Calculations on a nanosheet of Al2 Mg2 S2 Se3 with PBEsol yield an IP of 4.81 eV.
With PBEsol, we obtain for Al3 Ni2 Ru3 Ti2(110) surface (space group P4mm, No. 99) (6.4 Å thick film) an electronic density of states near the Fermi level (within about 0.2 eV) of 0.649 states/eV per atom.
Calculations on Rb1 Sb1(001) surface (space group P2₁2₁2₁, No. 19) (6.4 Å thick film) with HSE06 yield an IP of 2.50 eV.
With r2SCAN+D3(BJ), we obtain for a sheet of PtTa2S2Se4 (space group C2/m) (1 layer) (remark: doubtful) an electron work function of 5.25 eV.
With r2SCAN, we obtain for Ca1 Ga1 Rh1 Y1(010) surface (space group Amm2, No. 38) (8.1 Å thick film) a calculated bandgap energy of 0.00 eV.
Calculations on CdZnS2 (space group P3m1) with HSE06 yield a calculated largest energy gap near the Fermi level of 2.555 eV and a calculated HOMO-LUMO energy gap ΔEHL of 2.555 eV.
Calculations on Pt substituting for Ir in MgIrP (space group P21/c) (25% Pt) with HSE12s yield an electronic density of states near the Fermi level (within about 0.4 eV) of 0.187 states/eV per atom.
Calculations on a neutral Ni vacancy (next to 4 Cr and 8 Ni) in CrNi6Sb (space group P4/mmm) (32-atom cell) with PBEsol+DMFT yield a maximum long-time d-shell magnetic moment in the paramagnetic phase of 3.024 μ_B and a largest instantaneous d-shell magnetic moment of 3.414 μ_B.